Crystal & Space group & Case & Theory & Result \\
\hline
TaPd2 & Cmcm & -0.8% equibiaxial strain in (001) & r2SCAN & lowest optical phonon at the zone centre (negative if imaginary) 125.1 cm⁻¹ \\
PtPd2Cd & P4/mmm & - & PET-MAD-S 1.6 (machine-learned potential) & lowest optical phonon at the zone centre (negative if imaginary) 116.8 cm⁻¹ \\
stannite copper cadmium tin sulfide & I-42m & 3 GPa & PBEsol & lowest optical phonon at the zone centre (negative if imaginary) 53.02 cm⁻¹ \\
YScCu4 & C2/m & - & HSE06 & lowest optical phonon at the zone centre (negative if imaginary) 87.71 cm⁻¹ \\
Lu4NbV3Si4 & I-42m & - & SevenNet-l3i5 (machine-learned potential) & lowest optical phonon at the zone centre (negative if imaginary) 75.28 cm⁻¹ \\
WTa3C4 & Amm2 & - & PBEsol & lowest optical phonon at the zone centre (negative if imaginary) 84.69 cm⁻¹ \\
Ca3Sn2PbTe6 & C2/m & +1% equibiaxial strain in (001) & r2SCAN & lowest optical phonon at the zone centre (negative if imaginary) -47.54 cm⁻¹ \\
CaC2N2Se2 & C2/c & +1.2% [010] uniaxial strain & PET-OMat-S (machine-learned potential) & lowest optical phonon at the zone centre (negative if imaginary) -69.68 cm⁻¹ \\
SrPbSO6 & P312 & - & LDA & lowest optical phonon at the zone centre (negative if imaginary) 58.85 cm⁻¹; mean electronic relative permittivity 4.266; long-wavelength refractive index (mean over directions) 2.066 \\
Na2Pb2S3 & C2/m & - & PBEsol & lowest optical phonon at the zone centre (negative if imaginary) 44.99 cm⁻¹ \\
GaAl2BP4 & R3m & -2.4% equibiaxial strain in (0001) & PBEsol & lowest optical phonon at the zone centre (negative if imaginary) 71.76 cm⁻¹ \\
ordered Cd0.6Zn0.4Te & R3m & +3% [11-20] uniaxial strain & PET-OMat-S (machine-learned potential) & lowest optical phonon at the zone centre (negative if imaginary) 22.41 cm⁻¹ \\